First-principles data

[PBE] Sb3V3N8 [R3, rhombohedral], Ge_N defect (next to 3 V), 1 in 16: a-axis lattice constant = 10.42 Å, cell length c = 7.363 Å, average distance from the impurity site to the 3 nearest atoms = 2.385 Å, lattice volume change on a per-atom basis = 9.060 %
[PBE] akimotoite (MgSiO3) [R-3], (0001) surface, 13.7 Å film: ionization potential = 5.11 eV
[LDA] Ga2AlPAs2 [P3m1], (11-20) surface, 5.9 Å film: computed energy gap = 0.25 eV
[PBE+D3(BJ)] HfPtS4 [P2/m, monoclinic]: computed energy gap = 0.68 eV
[HSE06@PBE] tantala (010) [Cmmm, orthorhombic], 13.1 Å film: computed energy gap = 2.79 eV; vs lab value: bulk Ta2O5 (phase not stated): band gap 3.9 eV
[PBEsol] ordered Ba3Si0.5Ge0.5O5 [I-42m, tetragonal]: volumetric mass density = 6.048 g/cc, mean distance to the closest neighbouring atom = 2.132 Å, a-axis lattice constant = 7.227 Å, cell length c = 11.40 Å, average distance between Ge and its 4 nearest neighbours = 1.764 Å, average distance between Si and its 4 nearest neighbours = 1.655 Å
[PBEsol] GaAlNP (11-20) [P3m1, trigonal], 5.3 Å film: ionization potential = 5.44 eV
[PBE+D3(BJ)] alpha-titanium nitride iodide, 2D sheet, 1 layer: work function = 5.27 eV